Simulation summary

r2SCAN meta-GGA predicts that Al11CuY (No. 12) has a bare plasma frequency ω_pl of 6.54 eV, a v_F,rms of 7.84 ×10⁵ m/s, a ρλ of 9.67 ×10⁻¹⁶ Ω m², a lowest plasma frequency ω_p of 5.91 eV, a largest principal plasma frequency of 7.22 eV and a resistivity–mean free path product along the best axis of 8.15 ×10⁻¹⁶ Ω m².
r2SCAN meta-GGA gives Ag2PtSr2 (No. 63) a bare plasma frequency ω_pl of 4.00 eV, a v_F,rms of 6.50 ×10⁵ m/s, a ρλ of 21.4 ×10⁻¹⁶ Ω m², a lowest plasma frequency ω_p of 3.20 eV, a largest principal plasma frequency of 5.08 eV and a resistivity–mean free path product along the best axis of 14.2 ×10⁻¹⁶ Ω m².
r2SCAN meta-GGA predicts that Ba5Ge2Si (I4/mcm) has a bare plasma frequency ω_pl of 1.33 eV, a v_F,rms of 2.74 ×10⁵ m/s, a ρλ of 89.0 ×10⁻¹⁶ Ω m², a lowest plasma frequency ω_p of 0.84 eV, a largest principal plasma frequency of 1.52 eV and a resistivity–mean free path product along the best axis of 71.2 ×10⁻¹⁶ Ω m².
r2SCAN+rVV10 gives Ag2Sb3Se2Te3 (No. 139) a bare plasma frequency ω_pl of 4.62 eV, a v_F,rms of 8.51 ×10⁵ m/s, a ρλ of 22.2 ×10⁻¹⁶ Ω m², a lowest plasma frequency ω_p of 0.93 eV, a largest principal plasma frequency of 5.61 eV and a resistivity–mean free path product along the best axis of 15.2 ×10⁻¹⁶ Ω m².
r2SCAN meta-GGA predicts that Co3GaZr3 (No. 63) has a bare plasma frequency ω_pl of 3.33 eV, a v_F,rms of 3.19 ×10⁵ m/s, a ρλ of 15.6 ×10⁻¹⁶ Ω m², a lowest plasma frequency ω_p of 2.39 eV, a largest principal plasma frequency of 4.63 eV and a resistivity–mean free path product along the best axis of 9.29 ×10⁻¹⁶ Ω m².
r2SCAN meta-GGA predicts that Ge4Ni3Y2 (No. 64) has a bare plasma frequency ω_pl of 3.19 eV, a v_F,rms of 3.52 ×10⁵ m/s, a ρλ of 18.5 ×10⁻¹⁶ Ω m², a lowest plasma frequency ω_p of 3.13 eV, a largest principal plasma frequency of 3.26 eV and a resistivity–mean free path product along the best axis of 17.2 ×10⁻¹⁶ Ω m².
r2SCAN meta-GGA predicts that Mg6ZnIn2 (P42/mnm) has a bare plasma frequency ω_pl of 6.58 eV, a v_F,rms of 9.48 ×10⁵ m/s, a ρλ of 11.5 ×10⁻¹⁶ Ω m², a lowest plasma frequency ω_p of 6.50 eV, a largest principal plasma frequency of 6.73 eV and a resistivity–mean free path product along the best axis of 11.3 ×10⁻¹⁶ Ω m².
r2SCAN meta-GGA predicts that Ba3Mg7Ga4 (C2/m) has a bare plasma frequency ω_pl of 2.77 eV, a v_F,rms of 3.88 ×10⁵ m/s, a ρλ of 26.4 ×10⁻¹⁶ Ω m², a lowest plasma frequency ω_p of 2.34 eV, a largest principal plasma frequency of 3.24 eV and a resistivity–mean free path product along the best axis of 19.1 ×10⁻¹⁶ Ω m².